Simulation summary

AlLa3CaSi5 (Amm2, orthorhombic), species: Si / r²SCAN / driving force (−ΔE) for reaction with solid Si 0.53 eV per Si atom / weight gain in the first step of silicon uptake 2.2 %
ZnBaBr4 (Pnna, orthorhombic), anion: Br / r²SCAN+rVV10 / hydrolysis energy (forming HBr) 0.43 eV per H₂O